Simulation summary

C (space group Fd-3m), O_C center, net spin 1 μB at charge +1 and 0 μB at charge 0; hybrid DFT (HSE06) (remark: the spin is unsure; may be a broken-symmetry spin state); transition level above valence band (+1/0): 2.08 eV; transition level below conduction band (+1/0): 3.22 eV
tetragonal rutile SnO2, Ca_Sn center, in its lowest form at each charge; DD-r2SCAN (remark: not checked against measurements); transition level above valence band (-1/-2): 1.81 eV; pressure coefficient of the transition level's height above the valence band (-1/-2): -1 meV/GPa; pressure coefficient of the transition level's depth below the conduction band (-1/-2): 55 meV/GPa
ScAl7N8 (space group Cm), Pt_Sc center, an ordered alloy; r2SCAN with HSE06 band edges (remark: spin-orbit coupling matters here, and is left out; less sure for a partly filled d or f shell; the host's gap may be too narrow); transition level above valence band (+2/+1): 1.20 eV; transition level below conduction band (+2/+1): 4.15 eV; transition level above valence band (+1/0): 2.00 eV; transition level below conduction band (+1/0): 3.35 eV; transition level above valence band (0/-1): 3.12 eV; transition level below conduction band (0/-1): 2.23 eV
InAl3As4 (space group P-43m), Pb_Al center, an ordered alloy; G₀W₀@r2SCAN + r2SCAN relaxation energies (remark: spin-orbit coupling matters here, and is left out; not converged with the cell's size; not checked against measurements); transition level above valence band (+1/0): 1.48 eV; transition level above valence band (0/-1): 1.87 eV
zinc-blende CdTe, Re_Cd center, net spin 4 μB at charge +1 and 5 μB at charge 0, in a metastable form at charge +1; hybrid DFT (HSE06); transition level above valence band (+1/0): 0.61 eV; transition level below conduction band (+1/0): 0.90 eV
Ga3AlP4 (space group P-43m), Si_i center, an ordered alloy; r2SCAN with HSE06 band edges (remark: a lower state may be missing; the guest may have taken a host atom's site); transition level above valence band (+2/0): 1.10 eV; transition level below conduction band (+2/0): 1.19 eV; transition level above valence band (0/-2): 1.98 eV; transition level below conduction band (0/-2): 0.31 eV
c-Si, Te_Si–Ga_Si complex, net spin 0 μB at charge +1 and 1 μB at charge 0; DD-r2SCAN (remark: depends on the cell's size); transition level above valence band (+1/0): 1.03 eV; transition level below conduction band (+1/0): 0.12 eV
wurtzite AlN, Va_Al–S_N complex, net spin 3 μB at charge +1 and 2 μB at charge 0; DD-r2SCAN (remark: the spin is unsure); transition level above valence band (+1/0): 2.15 eV; transition level below conduction band (+1/0): 4.50 eV
CuAu-ordered GaAlAs2 (space group P-4m2), vanadium atom occupying a Ga lattice site, an ordered alloy; r2SCAN with HSE06 band edges (remark: less sure for a partly filled d or f shell; this method missed its lab check); transition level above valence band (0/-1): 1.57 eV; transition level below conduction band (0/-1): 0.27 eV
monoclinic Ga2O3, Va_Ga–S_O complex, on the Ga site with 4 O neighbours at a mean 1.84 Å and the O site with 3 Ga neighbours at a mean 1.91 Å, net spin 0 μB at charge -1 and 1 μB at charge -2, in a metastable form at charge -1; hybrid DFT (HSE06) (remark: the same atoms are lower as another defect; one charge is never the lowest (negative U)); transition level above valence band (-1/-2): 2.69 eV; transition level below conduction band (-1/-2): 1.51 eV
3C-SiC, Co_Si center, net spin 3 μB at charge 0 and 4 μB at charge -1, in a metastable form at charge 0; HISS (remark: the spin is unsure; this method missed its lab check); transition level above valence band (0/-1): 1.08 eV; transition level below conduction band (0/-1): 1.67 eV
cubic Y2O3, Al_Y center, on the Y site with 6 O neighbours at a mean 2.28 Å, net spin 2 μB at charge +2 and 1 μB at charge +1; DD-r2SCAN; transition level above valence band (+2/+1): 1.38 eV; transition level below conduction band (+2/+1): 5.43 eV
N dopant at the O site of amorphous In-Ga-O with cation ratio In:Ga = 1:5, mean over 6 sites with 1 In + 2 Ga around the replaced O; hybrid DFT (HSE06) (remark: a learned potential made the glass; not checked against measurements, and a related check on crystals missed); transition level above valence band (+1/-1): 1.84 eV
MgZn3Se4 (space group P-43m), Ba_Zn center, an ordered alloy; hybrid DFT (HSE06) (remark: a charge may not be stable; the host's gap may be too narrow); transition level above valence band (+1/0): 0.04 eV; transition level below conduction band (+1/0): 2.60 eV
normal spinel MgAl2O4, Se_O center; hybrid DFT (HSE06) (remark: the host's gap may be too narrow); transition level above valence band (+4/+2): 1.20 eV; transition level below conduction band (+4/+2): 5.98 eV; transition level above valence band (+2/+1): 1.76 eV; transition level below conduction band (+2/+1): 5.42 eV; transition level above valence band (+1/0): 2.13 eV; transition level below conduction band (+1/0): 5.06 eV
Au_ad on free-standing ML BiOCl; dielectric-dependent range-separated hybrid r2SCAN (remark: the defect holds the carrier little better than the perfect sheet does; such values missed their lab check); transition level above valence band (+2/+1): 0.47 eV; transition level below conduction band (+2/+1): 4.46 eV; transition level relative to the vacuum level (+2/+1): -8.34 eV
corundum (Al2O3), F_O center, net spin 1 μB at charge 0 and 0 μB at charge -1; hybrid DFT (HSE06) (remark: one charge is never the lowest (negative U); it has rearranged away from the named sites); transition level above valence band (0/-1): 6.99 eV; transition level below conduction band (0/-1): 1.13 eV
zinc-blende GaAs (space group F-43m), Va_As–N_As complex, net spin 0 μB at charge +3 and 1 μB at charge +2; DD-r2SCAN (remark: one charge is never the lowest (negative U)); transition level above valence band (+3/+2): 0.22 eV; transition level below conduction band (+3/+2): 1.12 eV
luzonite Ga0.75Al0.25As (space group P-43m), Bi replacing Al, atomically ordered alloy; DD-RSH-CAM (remark: spin-orbit coupling matters here, and is left out); transition level above valence band (+2/+1): 0.53 eV; transition level below conduction band (+2/+1): 1.36 eV; transition level above valence band (+1/0): 1.01 eV; transition level below conduction band (+1/0): 0.88 eV
ZrSiO4 (space group I41/amd), Y on Zr's site next to a vacancy of O, in its lowest form at each charge; hybrid DFT (HSE06) (remark: not checked against measurements); transition level above valence band (+1/-1): 3.66 eV; pressure coefficient of the transition level's height above the valence band (+1/-1): -11 meV/GPa; pressure coefficient of the transition level's depth below the conduction band (+1/-1): 39 meV/GPa
rhombohedral BaTiO3 (space group R3m), La_Ba center; DD-RSH-CAM (remark: not converged with the cell's size; less sure for a partly filled d or f shell; this method missed its lab check); transition level above valence band (+1/0): 3.99 eV; transition level below conduction band (+1/0): 1.20 eV
Zn_SnV_S defect pair in a free-standing 1T-SnS2 monolayer; hybrid DFT (HSE06) (remark: the same atoms are lower as another defect; one charge is never the lowest in HSE06 (negative U); an unsure charge correction; such values missed their lab check); transition level above valence band (+2/+1): 0.87 eV; transition level below conduction band (+2/+1): 1.65 eV; transition level relative to the vacuum level (+2/+1): -6.57 eV
Mg3CdTe4 (space group P-43m), B_i center, an ordered alloy; G₀W₀@r2SCAN + r2SCAN+rVV10 relaxation energies (remark: a lower state may be missing; spin-orbit coupling matters here, and is left out; the host's gap may be too narrow; not converged with the cell's size; not checked against measurements); transition level above valence band (+1/0): 2.14 eV; transition level above valence band (0/-1): 2.46 eV
added Rh atom in a-As2Se3, mean over cells' lowest sites; HSE06 on r2SCAN geometries (remark: not checked against measurements; a learned potential made the glass; the guest binds to a flaw of the glass in some cells); transition level above valence band (+3/+1): 0.37 eV; transition level above valence band (+1/-1): 0.92 eV